Simulation summary

HSE03 predicts that a sheet of Bi3SbTe6 (remark: doubtful) has an ionization potential of 5.4 eV.

PBEsol gives P substituting for Si (site 7 of 8) in GeSi2 [P3m1] (12.5% P) (remark: doubtful) a net spin moment of the cell of 0.168 μB and a largest spin moment on one atom of 0.025 μB.